Computed values

gas-phase reaction SiH2(NMe2)2 + HF → SiH2F(NMe2) + HNMe2; CCSD(T)//PBE0-D3(BJ) (remark: not checked against measurements); molar enthalpy of reaction, Δ_rH_m, at 298 K -84.1 kJ mol⁻¹
gas-phase reaction Si(CH3)3(N(CH3)2) + SiH(OSiH3)3 → Si(CH3)3(Si(OSiH3)3) + HN(CH3)2, second reactant: a molecular model of a hydride; surface modeled: silica; PBE0-D3(BJ)//ωB97X-D3(BJ) (remark: not checked against measurements); H(products) − H(reactants) at 298 K 54.4 kJ mol⁻¹
gas-phase reaction GeMe3(NHiPr) → GeHMe3 + HN=CMe2; r2SCAN-D4//PBE0-D3(BJ) (remark: not checked against measurements); molar enthalpy of reaction, Δ_rH_m, at 298 K 84.6 kJ mol⁻¹
gas-phase formation of IrHF5 and SiF(CH3)3 from IrF6 and SiH(CH3)3 via ligand exchange; PW6B95-D3(BJ)//ωB97X-D3(BJ) (remark: not checked against measurements; strong spin-orbit coupling is left out); H(products) − H(reactants) at 298 K -165.0 kJ mol⁻¹